Calculated properties

[rev-vdW-DF2//r2SCAN+rVV10] H-Ge(100) surface (2×1, 1 H on each dimer atom), etch step (*Ge)2(*GeH)GeCl + HCl(g) → (*Ge)(*GeH)GeCl2 + *GeH (HCl breaking the Ge-Ge back bond), lateral cell size: 1.28 nm² (remark: r2SCAN+rVV10 missed its lab check on barriers): activation energy from the adsorbed state = 1.42 eV, energy of the transition state with respect to the infinitely separated reactants = 1.11 eV, Ea,rev = 0.98 eV, ΔE‡_overall (maximum of Ej − Ei with state j after state i) = 1.42 eV
[r²SCAN] orthorhombic rhodium silicide (RhSi) (#62), gallium impurity atoms dissolved, chemical potentials bounded by the elemental phases or spontaneous vacancy formation, competing compounds not considered (remark: this method missed its lab check): equilibrium activation energy for diffusion by the Si vacancy mechanism, relative to its most stable site (Rh-rich limit) = 2.18 eV, equilibrium activation energy Q for diffusion via Si vacancies in the Si-rich limit, measured from its lowest-energy site = 3.87 eV
[HSE06 ΔSCF] SiO2/4H-SiC structure with polar interfaces, Si atom (bonded to 3 O at 1.61 to 1.65 Å and 1 Si at 2.41 Å; 1.3 Å from the defect's centre; 3.6 Å into the amorphous SiO2 from the interface at the Si face (0001) of 4H-SiC) at an O vacancy (charge 0; 2.7 Å into the amorphous SiO2 from the interface at the Si face (0001) of 4H-SiC) in a stack (remark: atoms' shifts narrowly missed their lab check; one small model of the interface; the frozen core made Si's shifts 12% too large in test molecules): Si 2p core-level shift relative to the same atom in the defect-free structure = -0.61 eV
[r2SCAN+rVV10 + harmonic transition-state theory on rescaled rev-vdW-DF2 geometries and vibrations] outward diffusion of F at the Si-terminated ZrSi2(021) surface, axes c < a < b, the most weakly bound atom of an adsorbed layer of 9.8 F atoms/nm² (6 per cell), with the others left on the surface, from its most stable site up to 2.58 Å deep to that on the surface (remark: not checked against measurements; metastable, as a structure with a displaced host atom lies lower; a whole plane shifted sideways, so it may depend on the slab's size; a lower minimum on the inner side makes the barrier from there higher; the saddle leads to a state with another adatom moved): log₁₀ rate constant (s⁻¹) at 200 °C = -2.8, log₁₀ rate constant (s⁻¹) at 300 °C = -0.1, log₁₀ rate constant (s⁻¹) at 400 °C = 1.8